formula  symmetry  method  formation energy [eV/atom]
Hg4S3Se  P3m1  DFT (PBEsol)  -0.17